DFT results

## HfO2 (space group Pca21), C on O's site next to Mg on Hf's site, charge +4, at a 4-fold site of O, C1 symmetry, atom: the defect's Mg, with 4 O, 1 C and 1 Hf as neighbours
r2SCAN results
on-site force constant (stiffest axis, with all other atoms held): 23.1 eV/Å²
on-site force constant (middle axis, with all other atoms held): 16.0 eV/Å²
on-site force constant (softest axis, with all other atoms held): 3.21 eV/Å²

## monoclinic ZrO<sub>2</sub>, C-N pair (C<sub>O</sub>–N<sub>O</sub>), charge +2, at a 3-fold site of O, C1 symmetry, atom: the defect's N, with 1 C and 3 Zr as neighbours
r2SCAN results
on-site force constant (stiffest axis, with all other atoms held): 73.8 eV/Å²
on-site force constant (middle axis, with all other atoms held): 8.04 eV/Å²
on-site force constant (softest axis, with all other atoms held): 6.77 eV/Å²

## 4H-SiC (space group P63mc), S on C's site next to vanadium (V, which isn't a vacancy) on Si's site, 4H polytype, charge +3, C3v symmetry, atom: the defect's S, with 3 Si and 1 V as neighbours
r2SCAN results
on-site force constant (stiffest axis, with all other atoms held): 19.0 eV/Å²
on-site force constant (middle axis, with all other atoms held): 18.7 eV/Å²
on-site force constant (softest axis, with all other atoms held): 14.5 eV/Å²

## GaAs, O-Si pair (O<sub>As</sub>–Si<sub>Ga</sub>), charge +2, Cs symmetry, atom: the defect's Si, with 1 O and 3 As as neighbours
r2SCAN results
on-site force constant (stiffest axis, with all other atoms held): 31.7 eV/Å²
on-site force constant (middle axis, with all other atoms held): 13.2 eV/Å²
on-site force constant (softest axis, with all other atoms held): 11.0 eV/Å²